Computed values

Cd₆In₅ [P4/mmm, No. 123]; linear response in PBEsol; λ: 0.83